First-principles data

According to DFT (r2SCAN), Y2MnPt4Al3 [P-4m2] has a free-carrier plasma frequency of 2.37 eV, a root-mean-square Fermi velocity of 2.63 ×10⁵ m/s, a figure of merit ρ0λ of 26.3 ×10⁻¹⁶ Ω m², a smallest principal plasma frequency of 2.23 eV, a max. plasma freq. of 2.44 eV and a best-axis ρλ of 25.8 ×10⁻¹⁶ Ω m².
At the DFT (r2SCAN) level, Y3Au2In4 [C2/m] shows a modulus of elasticity in shear of 36.8 GPa, an E of 94.8 GPa, a Poisson's ratio of 0.29, a ρ of 8.59 g/cc, an incompressibility K of 71.5 GPa and a universal anisotropy of 0.45.